compound	symmetry	system	theory	remark	elastic dipole P at charge +1, Fermi level at the valence band maximum, with Pij = P δij (positive for expansion of the host) [eV]
zinc blende GaP	F-43m	interstitial Ag (Ag_i), in the lowest-energy configuration along its migration path	r²SCAN	a rival form or path lies close; not checked against measurements	10.0